Simulation summary

1. hexagonal Hf₂ZrB₆ in P6/mmm: r2SCAN mass per unit volume 9.45 g/cc, decomposition energy ΔE_d (compound minus competing phases) -1 meV/atom, cohesive energy per atom 7.24 eV/atom, DOS at the Fermi level 0.09 per eV per atom